Formula & Space group & Functional & Result \\
\hline
CsCo2Se2 & I4/mmm & r2SCAN meta-GGA & elastic modulus c11 85.6 GPa; elastic modulus c12 20.5 GPa; elastic modulus c13 21.2 GPa; elastic modulus c33 62.5 GPa; elastic modulus c44 25.6 GPa; elastic modulus c66 25.7 GPa \\
La6RhO12 & R-3 & r2SCAN meta-GGA & elastic modulus c11 197 GPa; elastic modulus c12 103 GPa; elastic modulus c13 86.8 GPa; elastic modulus c33 201 GPa; elastic modulus c44 51.6 GPa; elastic modulus c14 0.5 GPa \\
SrPd3P & P4/nmm & r2SCAN meta-GGA & elastic modulus c11 149 GPa; elastic modulus c12 64.2 GPa; elastic modulus c13 101 GPa; elastic modulus c33 168 GPa; elastic modulus c44 43.9 GPa; elastic modulus c66 48.8 GPa \\
Ru2Si & I4/mmm & r2SCAN meta-GGA & elastic modulus c11 489 GPa; elastic modulus c12 181 GPa; elastic modulus c13 193 GPa; elastic modulus c33 479 GPa; elastic modulus c44 166 GPa; elastic modulus c66 156 GPa \\
CaCrSiO5 & C2/c & r²SCAN+U & elastic modulus c11 235 GPa; elastic modulus c12 80.3 GPa; elastic modulus c13 68.4 GPa; elastic modulus c22 331 GPa; elastic modulus c23 83.8 GPa; elastic modulus c33 291 GPa \\
Pt4AlSi3 & Pm & r2SCAN meta-GGA & elastic modulus c44 108 GPa; elastic modulus c55 104 GPa; elastic modulus c66 63.1 GPa; elastic modulus c15 5.0 GPa; elastic modulus c25 2.7 GPa; elastic modulus c35 -0.1 GPa \\
BaBeF4 & Pnma & r2SCAN meta-GGA & elastic modulus c44 5.0 GPa; elastic modulus c55 30.6 GPa; elastic modulus c66 23.0 GPa \\
Cu2GeSe2S & Imm2 & r2SCAN meta-GGA & elastic modulus c11 104 GPa; elastic modulus c12 39.5 GPa; elastic modulus c13 65.5 GPa; elastic modulus c22 126 GPa; elastic modulus c23 54.0 GPa; elastic modulus c33 93.8 GPa \\
ScMnPd2 & Fm-3m & r2SCAN meta-GGA & elastic modulus c11 143 GPa; elastic modulus c12 120 GPa; elastic modulus c44 58.8 GPa \\
LiBaZr2F11 & I4/m & r2SCAN meta-GGA & elastic modulus c16 -28.1 GPa \\
Sr3CoRu2O9 & P-3m1 & r²SCAN+U & elastic modulus c11 268 GPa; elastic modulus c12 107 GPa; elastic modulus c13 105 GPa; elastic modulus c33 269 GPa; elastic modulus c44 77.3 GPa; elastic modulus c14 2.4 GPa \\
skutterudite iron triantimonide & - & r2SCAN meta-GGA & elastic modulus c11 159 GPa; elastic modulus c12 27.7 GPa; elastic modulus c44 42.8 GPa \\